DFT results

crystal, space group, functional, remark, highest optical phonon frequency at Γ [cm-1]
rock-salt CTa, -, rev-vdW-DF2, without LO-TO splitting, 551
IrNiSi2Ti2, No. 11, PET-OMat-S (machine-learned potential), without LO-TO splitting, 412